Simulation summary

With HSE06, we obtain for F substituting for Sb (F_Sb) in zinc blende indium monoantimonide (F-43m, cubic) a nearest-neighbor F-In distance (charge state +2) of 2.23 Å, a F dopant offset from the lattice site at q = +2 of 1.05 Å, a nearest-neighbor F-In distance (charge state 0) of 2.25 Å and a F dopant offset from the lattice site at q = 0 of 1.21 Å.
Calculations on the reaction Zn* + 2 HCl(g) + 2 CH3CN(g) → Zn vacancy holding 2 H + ZnCl2(CH3CN)2(g) at a top Zn atom (originally bonded to 3 O) on bare wurtzite ZnO(10-10) (1.34 nm² cell) with rev-vdW-DF2//r2SCAN+rVV10 (remark: not checked against measurements) yield an overall reaction energy per removed atom of -2.20 eV.
With LAK with a full core hole on r2SCAN geometries, we obtain for an O atom (neighbours Zn at 2.05 Å (which has 4 O), In at 2.14 Å (5 O), In at 2.17 Å (6 O), In at 2.27 Å (5 O); 2.54 Å from the defect) at an O vacancy (charge 0; the missing O was bonded to 3 In and 1 Zn; nearest metals In at 1.7 Å, In at 2.1 Å, Zn at 2.4 Å, In at 2.7 Å and Zn at 3.1 Å) in amorphous multicomponent oxide with In, Ga and Zn cations in a mole ratio of 4:2:3 (spectral broadening 1 eV, measured ZnO peak used as the energy calibration standard) (remark: not checked against measurements; a learned potential made the glass; it may ionize in a larger cell) a X-ray absorption cross-section σ at O K-edge peak 1 of 3 of 1.05 Mb, an O K-edge absorption cross section at the 2nd of 3 peaks of 0.56 Mb and an absolute height of the 3rd of 3 oxygen K-edge absorption peaks of 0.58 Mb.
Calculations on Ru on Hf's site in amorphous Hf41Si11N48 (mean over sites) with r²SCAN (remark: a learned potential made the glass) yield a net Bader charge of Ru of 0.30 e, a volume enclosed by the zero-flux surfaces around Ru of 17.0 Å3, a magnetic moment of Ru of 0.0 μ_B and a dNN of Ru of 2.11 Å.
Calculations on an H atom (neighbours Ga at 1.71 Å (which has 4 O), Ga at 1.77 Å (4 O); nearest O at 2.65 and 2.66 Å) at an O vacancy holding one H (charge +1; as H on metal; the missing O was bonded to 3 Ga; nearest metals Ga at 1.7 Å, Ga at 1.9 Å, Ga at 2.5 Å, Ga at 3.1 Å and Ga at 3.5 Å) in Ga2O3 in the amorphous phase with LAK on r2SCAN geometries (remark: such values missed their lab check, which had only other elements; a learned potential made the glass) yield a C_Q(²H) of 0.065 MHz and an asymmetry ηQ of the quadrupole coupling tensor of 0.38.
With PBEsol on r2SCAN+rVV10 geometries, we obtain for an unsupported 10-cation-layer ZrO2 (100) slab cleaved from the tetragonal P42/nmc phase (pristine surface, indexed using lattice parameters 3.6, 3.6 and 5.2 Å) (remark: not checked against measurements) a bulk energy of the parent phase with respect to monoclinic P21/c bulk of 78.7 meV per cation.
Calculations on the etch step (*O)3SiF + ClF3(g) → (*O)2SiF2 + *OClF2 (ClF3 breaking the Si-O back bond) on amorphous SiO2 with 4.1 OH per nm² (at the Si that starts bonded to F at 1.59, O at 1.60, O at 1.61 and O at 1.63 Å, whose 1.63 Å bond breaks, 1.45 nm² cell) with transition-state theory on rev-vdW-DF2//r2SCAN+rVV10 (remark: r2SCAN+rVV10 missed its lab check on barriers; a lower path may exist; one patch of a glass that a learned potential made; one site of one small amorphous model; the reference surface relaxed to a lower form; the surface is metastable, as it has a lower form) yield a log₁₀[r(1 Torr, 25 °C)/s⁻¹] for reaction from the gas phase (r per free site) of -2.2, a log₁₀[r(1 Torr, 250 °C)/s⁻¹] for reaction from the gas phase (r per free site) of -1.0, a log₁₀[r(1 Torr, 600 °C)/s⁻¹] for reaction from the gas phase (r per free site) of -0.2, a log10 k (k in s⁻¹, reaction from the adsorbed state, 25 °C) of -0.7, a log10 k (k in s⁻¹, reaction from the adsorbed state, 250 °C) of 4.8 and a log10 k (k in s⁻¹, reaction from the adsorbed state, 600 °C) of 7.8.
With PBEsol ΔSCF on r2SCAN+rVV10 geometries, we obtain for a surface Ru atom (bonded to H, 6 Al and 4 Ru, and to C of the adsorbate; 0.1 Å above the adsorbate-free surface's top heavy atom; one of 2 alike) beside intact adsorbed NiCp2 on clean (110)-oriented RuAl surface (adsorbed at a surface density of 1.00 × 10¹⁴ per cm²) (remark: its lab check passed, but had no case like this; partly dissociated, with a bond stretched by over 18%; its calibration, in a metal, may not carry over) a Ru 3d5/2 core-level binding energy relative to EF (calibrated against one experimental peak) of 278.77 eV.
With r²SCAN, we obtain for an O atom (bonded to 1 In and 2 Ga; 3.37 Å from the defect) at interstitial H (charge +1; as a hydroxyl; nearest metals Zn at 2.4 Å, In at 2.6 Å, In at 2.7 Å, Zn at 2.8 Å and Ga at 2.9 Å) in amorphous multicomponent oxide with In, Ga and Zn cations in a mole ratio of 2:2:1 (remark: not checked against measurements; a learned potential made the glass; without the cell's charged background, about 0.2 eV higher per unit of positive charge; with the core hole its sign may differ) an initial-state O 1s core-level shift (CLS) from the mean O binding energy in the defect-free film of 0.13 eV and an initial-state contribution to the O 1s binding energy shift, referenced to the same atom with no defect present of -0.23 eV.
With rev-vdW-DF2, we obtain for SiBr3 adsorbed on Si-terminated tetragonal MoSi2(112) an adsorbate net charge from Bader charge analysis of -0.30 e, a ΔΦ_ads at an area of 1.24 nm² per adsorbate of 0.41 eV and a wavenumber of the stiffest harmonic adsorbate mode of 431 1/cm.
With r2SCAN+rVV10, we obtain for a Cl atom (bonded to Mo, and to 2 Ni of the surface) of intact adsorbed MoCl5 on bare NiSi(010), in the setting Pnma, whose b is the shortest axis (coverage 0.89 per nm²) (remark: the thin slab distorts; the surface is metastable, as it has a lower form; partly dissociated, with a bond stretched by over 18%; at best metastable, as a reacted form is lower) an internuclear distance of the chlorine-molybdenum bond of 2.66 Å, a shortest Cl–Ni bond length to the surface of 2.38 Å, a longest adsorbate–surface Cl–Ni bond of 2.61 Å and a z coordinate relative to the highest non-hydrogen atom of the slab without adsorbate of 2.0 Å.
Calculations on the first transition state in the aqueous cleavage of the Si-N bond of Si(OH)3-NH2 (a cluster model of silicon nitride) by water (1 further explicit water, in pure water, associative path; at this point: Si-O forms and 2 H transfers) with B3LYP-D4/C-PCM yield a r(Si–N_leaving) of 1.923 Å, an imaginary-mode frequency νi (magnitude) of 933 1/cm, an internuclear distance of the nascent Si–O bond of 2.029 Å and a ∠(incoming group···central atom–leaving group) of 176 degrees.
Calculations on the gas-phase reaction Al(C2H5)3 → AlH(C2H5)2 + C2H4 with PBE0-D3(BJ) (remark: the same calculation in ωB97M-V missed its lab check on main-group barriers; the saddle lies below the separated products) yield a one-step enthalpy of activation, 298 K of 117.6 kJ/mol and a S(TS) − S(reactants) at 298 K and 1 bar, single step of -20 J/(mol K).
With RPBE//r2SCAN+rVV10, we obtain for the reaction SiH3CH3(g) → SiH2CH3* + H* (dissociative adsorption) at two bonded surface atoms (bare Si and bare Si) on otherwise H-terminated Si(110) (periodic surface cell, 1.25 nm²) (remark: not checked against measurements) an adsorption energy prior to reaction, negative for binding of 0.10 eV and an energy of reaction, from isolated reactants to product of -1.63 eV.
Calculations on the removal of one oxygen atom from an isolated RuOCl3 molecule to leave RuCl3 with CCSD(T)//ωB97X-D3(BJ) (remark: not checked against measurements; some of this molecule's thresholds have a large triples correction) yield a bond dissociation energy (BDE) at 0 K of 4.25 eV.
Calculations on the gas-phase reaction RuOF2 → RuF2 + O with a collision-limit estimate on r2SCAN-D4//PBE0-D3(BJ) with Lindemann falloff (remark: not checked against measurements; a ground state's spin is unsure; spin-orbit coupling is treated only roughly; the products need a change of spin) yield a log₁₀ kub (s⁻¹), upper bound at T = 300 °C and p(N2) = 100 Pa of -26.5.
With ωB97X-D3(BJ), we obtain for the gas-phase abstraction Pt(CH3)2(cod) + OH → Pt(cyclo[CH2CH2CHCHCH2CHCHCH])(CH3)2 + H2O (cod: 1,5-cyclooctadiene) a partial atomic charge (Hirshfeld) on Pt in product 1 of 0.35 e, an O-H distance (new bond, second product) of 0.96 Å, a Mayer bond order of the second product's new oxygen–hydrogen bond of 1.00 and a q_Hirshfeld(O) in product 2 of -0.33 e.
With r²SCAN, we obtain for AlN (P63mc) (wurtzite structure, in shear on (10-10) along [0001], other stresses relaxed) (remark: on a k-mesh that may miss the band edges; past the first instability in r2SCAN) a theoretical bandgap under a shear strain of 28% of 3.52 eV, a theoretical bandgap under a shear strain of 31.5% of 3.44 eV, a theoretical bandgap under a shear strain of 32.4% of 3.44 eV and a theoretical bandgap under a shear strain of 33.2% of 3.43 eV.
Calculations on V_O in a-In-Ga-O (In:Ga = 1:2) (sample #4 (180 atoms), Fermi level at the CBM, relative to ½O2) with r²SCAN (remark: a learned potential made the glass; not checked against measurements; corrected for the glass's own relaxation) yield an E_f at the most stable site (q = +2) of 2.15 eV.
Calculations on [VCl(H2O)5]2+ in water (octahedral coordination, spin triplet) with ωB97M-V/SMD//B3LYP-D4 with no outer waters yield a V charge in Knizia's intrinsic atomic orbital scheme of 1.47 e, a q_IAO(Cl ligand) of -0.54 e, a ⟨q_IAO⟩ of the H₂O ligands of 0.22 e, a highest IAO charge on any H atom of 0.459 e and an integrated spin density on V of 1.97.
With LC-ωPBE-D3(BJ)/SMD//B3LYP-D4, we obtain for Si–N bond cleavage by aqueous HF2⁻ in the silicon nitride cluster model Si(NH2)F2-NHSiH3 (1 M etchant, 3 more waters treated explicitly, associative channel) (remark: this method missed its lab check; ωB97M-V's Si-N barriers are far below those from measured etch rates) a ΔG‡ at 25 °C (maximum rise in G from the reactants or any prior minimum) of 38.5 kJ/mol and a log10 of the pseudo-first-order Eyring rate constant per bond in s⁻¹ at 25 °C and 1 mol/L etchant of 6.1.
With HSE06-D3(BJ) on r2SCAN+rVV10 geometries, we obtain for an antiparallel bilayer of ZrS2 on GaSe in AbbA CbA stacking (sites lettered from the bottom, anions in capitals, strained to a common lattice) (remark: not checked against measurements; sensitive to the layer spacing, which this method didn't relax) an E − E(AbbA BaC) of -19.72 meV per unit cell.
With optB88-vdW//rev-vdW-DF2, we obtain for the elementary step CH4* → CH3* + H* at the Al/Sc-terminated (111) surface of Al3Sc (remark: not checked against measurements) a ΔE_rxn (species adsorbed separately) of 0.05 eV.
Calculations on the step along [010] on the (100) surface of Rh (Fm-3m) (unreconstructed, one layer high, from the vicinal (301) surface with terraces 5.7 Å wide) with r2SCAN+rVV10 on rescaled PBEsol geometries (remark: such dipoles came out smaller than the few measured ones) yield a step dipole moment per repeat unit (positive when it reduces the work function) of 0.248 D.
With LAK on r2SCAN geometries, we obtain for an O atom (bonded to 1 In, 1 Ga and 2 Zn at 1.83 to 2.61 Å) in InGaZnO4 in the amorphous phase (defect-free quenched configuration #7) (remark: such values missed their lab check; a learned potential made the glass) a ¹⁷O quadrupole coupling C_Q (eQV_zz/h) of -3.56 MHz.
Calculations on the gas-phase reaction SiMe3(CH2tBu) → SiMe3 + CH2tBu with a collision-limit estimate on r2SCAN-D4//PBE0-D3(BJ) (remark: not checked against measurements) yield a log10(k∞,max/s⁻¹) at 200 °C of -16.5, a log10(k∞,max/s⁻¹) at 300 °C of -10.1 and a log10(k∞,max/s⁻¹) at 400 °C of -5.5.
Calculations on substitutional ruthenium on an tantalum site in a-TaC (averaged over sites) with r²SCAN (remark: not checked against measurements; a learned potential made the glass) yield a site-substitution energy against elemental bulk Ru and Ta of 1.70 eV.
With ωB97M-V//ωB97X-D3(BJ), we obtain for the gas-phase dissociative ionization e⁻ + AuMe2(PMe3) → AuMe(PMe3)⁺ + CH3 + 2 e⁻ (remark: not checked against measurements) a 0 K thermochemical limit for the reaction of 7.93 eV.
With transition-state theory on rev-vdW-DF2//r2SCAN+rVV10, we obtain for the reaction RuCp2 → C10H9Ru* + H* (by C-H scission; RuCp2 = bis(cyclopentadienyl)ruthenium) at a full inhibitor layer of aniline (bound by aniline → C6H6N* + ½ H2; 5.4 per nm²) on clean (111) surface of copper (10 Pa gas pressure, 1.48 nm² cell) (remark: not checked against measurements; a surface atom is drawn up, over an unknown barrier; from a constrained structure, not a true saddle; the final products' energy is unknown; with estimated vibrations) a log10(net TOF / s⁻¹) at 150 °C, without competing reactions of -32.7, a log10(net TOF / s⁻¹) at 250 °C, without competing reactions of -26.4 and a log10(net TOF / s⁻¹) at 350 °C, without competing reactions of -22.1.
Calculations on the NH3* + F* -> NH2* + HF* step on the Al-terminated Al3Ta(110) slab with optB88-vdW//rev-vdW-DF2 (remark: the same calculation in rev-vdW-DF2 missed its lab check; a lower minimum lies just before the saddle) yield an energy barrier measured from the isolated adsorbed reactants of 1.44 eV.
Calculations on F substituting for Ge (F_Ge) in zinc blende Ge0.5Si0.5 with r2SCAN with HSE06 band edges yield a highest stable charge state of 1 e and a lowest stable charge state q of -1 e.
Calculations on the reaction NH2NH* → NHNH* + H* on Ni(111) with rev-vdW-DF2 yield a nitrogen-hydrogen distance in the activated complex (bond being broken) of 1.49 Å, an imaginary frequency of the transition state (magnitude, rigid slab) of 1224 1/cm, a net Bader charge of the adsorbate at the transition state of -0.40 e and a ZPE correction to the forward barrier of -0.28 eV.